{"compound": "C6HOF5", "space_group": "P21/c", "method": "r²SCAN+rVV10", "VB1–VB2 splitting [eV]": 0.00}
{"compound": "TlInSnCl6", "space_group": "P312", "method": "r²SCAN+rVV10", "VB1–VB2 splitting [eV]": 0.87}
{"compound": "SrBaAsBr", "space_group": "R3m", "method": "r²SCAN+rVV10", "VB1–VB2 splitting [eV]": 0.00}
{"compound": "Na2CuNbS4", "space_group": "P-42m", "method": "r²SCAN+rVV10", "VB1–VB2 splitting [eV]": 0.00}
{"compound": "Bi2SrSe4", "space_group": "R-3m", "method": "r²SCAN+rVV10", "VB1–VB2 splitting [eV]": 0.81}
{"compound": "Ag5NaCl6", "space_group": "C2/m", "method": "r2SCAN", "VB1–VB2 splitting [eV]": 0.00}
{"compound": "ScTmO2Se", "space_group": "P21/m", "method": "r2SCAN", "VB1–VB2 splitting [eV]": 0.29}
{"compound": "BaCsAs", "space_group": "Pnma", "method": "r²SCAN+rVV10", "VB1–VB2 splitting [eV]": 0.00}
{"compound": "Ba2ZnP2O8", "space_group": "C2/m", "method": "r2SCAN", "VB1–VB2 splitting [eV]": 0.36}
{"compound": "CdKCsH4", "space_group": "Cmcm", "method": "r2SCAN", "VB1–VB2 splitting [eV]": 0.49}
{"compound": "Au2RbCs3Sb2", "space_group": "Pm", "method": "r²SCAN+rVV10", "VB1–VB2 splitting [eV]": 0.69}
{"compound": "BiSr2SbO6", "space_group": "C2/m", "method": "r2SCAN", "VB1–VB2 splitting [eV]": 1.28}